First-principles data

Within harmonic transition-state theory on r²SCAN+rVV10//rev-vdW-DF2, the reaction cyclo[CH(SiI2)CHCHCHCH]* → cyclo[CH(SiI)CHCHCHCH]* + I* on Ni/Si-terminated NiSi(010) (axes b < a < c) (remark: the same calculation in rev-vdW-DF2 missed its lab check on barriers; a bond is so stretched that an adsorbate may be little more than its pieces) is found to have a log10 of the forward rate constant in s⁻¹ (200 °C) of 11.1, a log10 of the forward rate constant in s⁻¹ (300 °C) of 11.3 and a log10 of the forward rate constant in s⁻¹ (400 °C) of 11.5.

Ge at the Σ5 symmetric tilt grain boundary on the (210) plane with [001] tilt axis in fcc Rh (one solute atom per 0.81 nm²) was studied in GGA-PBEsol (remark: only its sign in r2SCAN was checked against measurements), where its Rice-Wang change in the work of separation per solute atom (negative if embrittling) (solute left where the cleavage finds it) equals -0.85 eV.

gaseous TiC17H34O6, the monomer of Ti2(C8H13O3)2(OiPr)6 (C8H13O3 has SMILES CC([O-])=CC(=O)OC(C)(C)C) (from the crystal with space group P-1, 2 formula units per primitive cell, hypothetical packing copied from the Zr analogue) was studied in rev-vdW-DF2, where its dipole moment equals 1.07 D.

A vacancy on the oxygen sublattice adjacent to carbon substituting for oxygen in alpha-quartz SiO$_2$ (net spin 2 μB at charge 0 and 1 μB at charge -1) was studied in HSE (remark: the spin is unsure; such values missed their lab check), where its emission width at 0 K (electron capture at charge 0) equals 0.70 eV and its emission width at 0 K (hole capture at charge -1) equals 0.70 eV.